DFT results

| Crystal | Space group | Case | Method | Remark | Result |
|---|---|---|---|---|---|
| the reaction Al(N(CH3)2)3* + TiCpCl3* → Al(N(CH3)2)3Cl* + TiCpCl2* on Al-terminated Al3Ti(110) | - | - | rev-vdW-DF2 | this method missed its lab check | activation barrier from the separately adsorbed reactants 0.92 eV |
| amorphous InGaZnO4 | - | O atom (bonded to 1 In and 2 Zn; 1.63 Å from the defect) at interstitial H (charge -1; as a hydroxyl; nearest metals In at 2.4 Å, Zn at 2.5 Å, Ga at 2.6 Å, Zn at 2.9 Å and In at 3.0 Å) | LAK on r2SCAN geometries | such values missed their lab check; a learned potential made the glass; the structure isn't a minimum in HSE06; it may ionize in a larger cell; metals trap two of the electrons, and in HSE06 such forms are almost never as stable as charge +1; the sign means little, as η is near 1 | quadrupole coupling C_Q of ¹⁷O -2.28 MHz |
| amorphous SiO2 with 4.1×10¹⁴ OH/cm² | - | reaction O-H* + (O)2Zr(NMe2)2* → (O)3Zr(NMe2)* + HNMe2 (later ligand exchange; following O-H* + Zr(NMe2)4 → O-Zr(NMe2)3* + HNMe2 and then O-H* + O-Zr(NMe2)3* → (O)2Zr(NMe2)2* + HNMe2; the grafted Zr is bonded to two O of the surface), surface supercell of 1.45 nm² | HSE06-D3(BJ)//r2SCAN+rVV10 | not checked against measurements; one patch of a glass that a learned potential made | reaction energy (to the separated products, at the best site found) 0.20 eV |
| (100) silicon with a 2×1 dimer reconstruction and every dimer atom singly Cl-terminated | - | etch step (*Si)2(*SiCl)SiCl → the surface without it + SiCl2(g) (SiCl2 leaving, with its neighbour's Cl; biaxially strained by -2%), in-plane cell area of 1.14 nm² | r2SCAN+rVV10 | its k-points omit Γ, so the gap may be too wide | highest occupied level of the slab (before the step, relative to vacuum) -6.03 eV; lowest unoccupied level of the slab (before the step, relative to vacuum) -4.59 eV |
| two-atom system of uncharged Ta and Au in free space | - | lowest-lying state found, measured from the free-atom dissociation limit | scalar-relativistic PBE0 | not checked against measurements | interaction energy (1 Å apart) 304.2 eV |
| Si at the Σ11 (113)[1-10] symmetric tilt grain boundary in fcc Cu | - | substituting for Cu, 4.72 solute atoms per nm² | PBEsol + Landauer transport | the same calculation in r2SCAN missed its lab check on pure metals' clean boundaries; may not be converged | specific resistance added to the clean boundary's 0.18 fΩ m²; specific resistance 0.245 fΩ m²; mean electron reflection probability 21.8 %; Landauer conductance per area 0.8887 ×10¹⁵ S/m² |
| t-phase ZrO2 (P42/nmc) with 6.25% Al (cation-site basis) and 1.56% compensating O vacancies (O-site basis) | - | +1% biaxial strain relative to the polar phase's (111) plane, lowest-energy orientation for this phase, one Zr30Al2O63 SQS cell | LDA | not checked against measurements | calculated band gap (counting any defect levels) 3.94 eV |
| bare NiSi(010), in the setting Pnma, whose b is the shortest axis | - | surface Ni atom (bonded to 5 Si, and to Ga of the adsorbate; 0.1 Å below the adsorbate-free surface's top heavy atom) beside reacted GaEt3 (split into C2H5Ga (on Ni) and 2 × C2H5 (on Si)), coverage 0.89 per nm² | r2SCAN ΔSCF on r2SCAN+rVV10 geometries | its lab check passed, but had no case like this; the thin slab distorts; the surface is metastable, as it has a lower form; other products may be lower | core-level Ni 2p3/2 binding-energy shift (relative to the substrate's own line) -0.47 eV; initial-state part of the Ni 2p3/2 shift (relative to the substrate's own line) -0.42 eV; final-state (screening) part of the Ni 2p3/2 shift (relative to the substrate's own line) -0.05 eV |
| ferroelectric orthorhombic (Pca2_1) Hf0.5Zr0.5O2(001) sandwiched between short-circuited Si-terminated CoSi2(001) electrodes | - | 8 cation planes thick, ordered alloy, fluorite-type CoSi2 strained to fit the film, abrupt single-domain model, polarization counted from cubic fluorite, with 1 O removed for each outermost cation at its top interface, polarized away from the top interface | r2SCAN+rVV10 | not checked against measurements; the electrode is strained by up to 5.1% | out-of-plane polarization in the film's middle as a share of the bulk's 101 % |
| amorphous In-Ga-Zn oxide (In:Ga:Zn = 1:3:2) | - | O atom (bonded to 1 In and 2 Ga; 2.55 Å from the defect) at an O vacancy holding one H (charge -1; as H on metal; the missing O was bonded to 1 In, 1 Ga and 1 Zn; nearest metals Zn at 1.5 Å, Ga at 1.6 Å, In at 2.4 Å, Ga at 3.1 Å and Zn at 3.3 Å) | r2SCAN | not checked against measurements; a learned potential made the glass; the structure isn't a minimum in HSE06; metals trap two of the electrons, and in HSE06 such forms are almost never as stable as charge +1; without the cell's charged background, about 0.2 eV higher per unit of positive charge; with the core hole its sign may differ | initial-state O 1s binding-energy shift (relative to its element's mean in the defect-free film) 0.61 eV; initial-state O 1s binding-energy shift (relative to the same atom without the defect) 0.34 eV |
| ZnTe | F-43m | C on Te's site | DD-RSH-CAM | - | zero phonon line (electron capture at charge -1) 2.07 eV; relaxation energy (electron capture at charge -1) 0.36 eV; mean phonon energy (electron capture at charge -1) 33 meV; lower bound on the Huang Rhys factor (electron capture at charge -1) 10.6; classical barrier to nonradiative capture (electron capture at charge -1) 2.07 eV; emission peak if radiative (electron capture at charge -1) 1.72 eV |
| gaseous GaH2(NEt2) | - | name: (diethylamido)dihydridogallium | B2GP-PLYP-D3(BJ)//ωB97X-D3(BJ) | not checked against measurements; the ion is at best metastable | adiabatic electron affinity -0.11 eV; anion vertical detachment energy 0.70 eV |